[r²SCAN] KLaSn₂O₆ (space group C2/m, no. 12): mean distance d_avg of the 5 nearest atoms from the Sn site = 2.036 Å
[vdW-DF-cx] ordered W₀.₅Mo₀.₅S₂ (space group P-6m2, no. 187), (0001) in-plane biaxial strain of +3%: strain energy Es = 26.66 meV/atom, mean in-plane stress σ∥ (positive = tensile) = 7.874 GPa
[GGA-PBEsol] Zr₃C₂ (space group R-3m, no. 166), fixed Ta₃C₂ cell: electronic density of states near the Fermi level (within about 0.2 eV) = 0.419 states/eV per atom, direction-averaged Drude plasma frequency = 3.704 eV, intraband plasma frequency ωp (E ∥ ab) = 3.624 eV, intraband plasma energy for polarisation parallel to the c axis = 3.859 eV, mean ρ0 × λ over crystal directions = 15.67 10⁻¹⁶ Ω m², in-plane ρ0 × λ (⊥ c) = 16.54 10⁻¹⁶ Ω m²
[HSE] KTaO₃ (KTO) (space group Cmmm, no. 65): computed band gap = 3.59 eV; vs expt.: KTaO3 (perovskite, Pm-3m): band gap = 3.5 eV (approximate)
[GGA-PBEsol] CaPdPtGa₂ (space group I-4m2, no. 119): bulk resistivity at room temperature = 18.8 uOhm cm
[rVV10] OsC₄O₄ (space group Ibam, no. 72): ΔEf = -0.78 eV/atom
[r²SCAN] InAl2As3 (space group Imm2), at 4 GPa: maximum first-shell bond length around arsenic = 2.600 Å, dilatation ΔV/V = -4.987 %
[r²SCAN] BaIrNiCu (space group R3m, no. 160): bulk resistivity at room temperature = 22.4 uOhm cm